Calculated properties

When a neutral cobalt vacancy in Rh7Co2 (P-31m) (27-atom cell, Rh-rich growth conditions) is calculated with DFT-r2SCAN (remark: not the ground state), the energy of formation is 1.97 eV.

When a neutral iron-on-vanadium antisite in VFe6Ir (P4/mmm) (32 atoms per supercell, pure elements as reference) is calculated with DFT-r2SCAN (remark: doubtful), the energy of formation is 0.26 eV.